Compound, Space group, System, Method, Result
Ga4PAsSb2, R3m, on the lattice of Al4PAsSb2, DFT (PBE), mean distance to the nearest neighbour 2.515 Å; mean distance from the Ga site to its 4 nearest neighbours 2.570 Å
MoS₈W₃, P6̄m2, "+4.5% biaxial strain in the (0001) plane, other dimensions held", PBE+D3(BJ), mean distance to the nearest neighbour 2.439 Å; shortest distance from Mo to its first shell of neighbours 2.436 Å; longest distance from Mo to its first shell of neighbours 2.436 Å
As₈GaIn₇, Pm, "-2.25% biaxial strain in the (001) plane, other dimensions held", DFT (LDA), mean distance to the nearest neighbour 2.528 Å; shortest distance from In to its first shell of neighbours 2.553 Å; longest distance from In to its first shell of neighbours 2.602 Å
Mg₂Se₃TeZn₂, Cm, on the lattice of Mg2Cd2Se3Te, DFT (PBE), mean distance to the nearest neighbour 2.631 Å; mean distance from the Zn site to its 4 nearest neighbours 2.639 Å
AlGaP₂, R3m, "+3% biaxial strain in the (11-20) plane, other dimensions held", DFT (PBE), mean distance to the nearest neighbour 2.418 Å; shortest distance from P to its first shell of neighbours 2.415 Å; longest distance from P to its first shell of neighbours 2.454 Å
CdNiPd₂, Pmm2, on the lattice of Pd2NiZn, DFT (LDA), mean distance to the nearest neighbour 2.576 Å; mean distance from the Cd site to its 12 nearest neighbours 2.639 Å
GeNiSiTi, Pmn2₁, +2.25% shear strain between [001] and [100], DFT (PBE), mean distance to the nearest neighbour 2.430 Å; shortest distance from Si to its first shell of neighbours 2.347 Å; longest distance from Si to its first shell of neighbours 2.666 Å
CNb, P6₃/mmc, on the lattice of NbN, DFT (r2SCAN), mean distance to the nearest neighbour 2.193 Å; mean distance from the C site to its 6 nearest neighbours 2.223 Å
F₄KMnRb, I4mm, "+3% biaxial strain in the (100) plane, other dimensions held", DFT (PBE), mean distance to the nearest neighbour 2.354 Å; shortest distance from F to its first shell of neighbours 2.127 Å; longest distance from F to its first shell of neighbours 2.208 Å
Ba2CuWO6, Fm-3m, +3.6% shear strain between [110] and [001], DFT (PBEsol), mean distance to the nearest neighbour 2.128 Å; shortest distance from W to its first shell of neighbours 1.932 Å; longest distance from W to its first shell of neighbours 1.933 Å
InGaNSb, R3m, "+2.4% biaxial strain in the (10-10) plane, other dimensions held", DFT (PBE), mean distance to the nearest neighbour 2.230 Å; shortest distance from N to its first shell of neighbours 1.962 Å; longest distance from N to its first shell of neighbours 1.962 Å
O₆Pb₂TiZr, P4/mmm, on the lattice of Pb2HfZrO6, DFT (PBEsol), mean distance to the nearest neighbour 2.179 Å; mean distance from the Ti site to its 6 nearest neighbours 2.024 Å
Al₂HfPd₂Zr, P6̄2m, on the lattice of HfZrNi2Al2, DFT (PBEsol), mean distance to the nearest neighbour 2.566 Å; mean distance from the Pd site to its first shell of neighbours 2.608 Å
HfSi₈Ti₃, Amm2, +6.75% shear strain between [100] and [010], DFT (r2SCAN), mean distance to the nearest neighbour 2.444 Å; shortest distance from Ti to its first shell of neighbours 2.501 Å; longest distance from Ti to its first shell of neighbours 2.937 Å
AlBGaP₃, C222₁, on the lattice of GaAlBAs3, DFT (PBE), mean distance to the nearest neighbour 2.234 Å; mean distance from the P site to its first shell of neighbours 2.125 Å
Hf3ZrSe3STe4, Cm, "+1.6% uniaxial strain along [010], other dimensions held", PBE+D3(BJ), mean distance to the nearest neighbour 2.704 Å; shortest distance from S to its first shell of neighbours 2.516 Å; longest distance from S to its first shell of neighbours 2.558 Å